## Ir-site Sn in amorphous Ir45Ta55, average over sites
PBEsol on r2SCAN geometries results
remark: the same calculation in r2SCAN missed its lab check; a learned potential made the glass; only 2 sites gave a value; sites were chosen for an easy hop of the host's atom
activation energy of the vacancy hop relative to Ir's own (barrier difference less binding): -0.76 eV